Computed values

compound; symmetry; system; functional; net magnetic moment μ [μB/atom]
RaCr2Bi2 intermetallic; I4/mmm, tetragonal; (110) biaxial strain, ε = +1%; GGA-PBEsol; 0.00